Simulation summary

- niobium disilicide (space group P6222, #180), oxygen atoms inserted at random interstitial positions, 3.2 per 100 lattice sites: DFT-PBEsol smallest nearest-neighbour separation between oxygen atoms 2.39 angstrom, shortest O–Nb distance 2.04 angstrom, shortest O–Si distance 1.65 angstrom, smallest nearest-neighbour separation between niobium atoms 3.08 angstrom, shortest Nb–Si distance 2.34 angstrom, smallest nearest-neighbour separation between silicon atoms 2.33 angstrom
- amorphous solid Rh65O35, melt-quenched: DFT-PBEsol (remark: a learned potential made the glass) min. O–O NN distance 2.40 angstrom, shortest O–Rh distance 1.87 angstrom, min. Rh–Rh NN distance 2.41 angstrom
- titanium (space group P63/mmc, #194), oxygen atoms inserted at random interstitial positions, 6.2 per 100 lattice sites: DFT-PBEsol smallest nearest-neighbour separation between oxygen atoms 2.90 angstrom, shortest O–Ti distance 2.03 angstrom, smallest nearest-neighbour separation between titanium atoms 2.77 angstrom
- ZrSi2 (space group Cmcm), randomly placed interstitial O atoms, 2.9 per 100 lattice sites: DFT-PBEsol smallest nearest-neighbour separation between oxygen atoms 3.06 angstrom, shortest O–Zr distance 2.08 angstrom, shortest O–Si distance 1.65 angstrom, smallest nearest-neighbour separation between zirconium atoms 3.48 angstrom, shortest Zr–Si distance 2.60 angstrom, smallest nearest-neighbour separation between silicon atoms 2.35 angstrom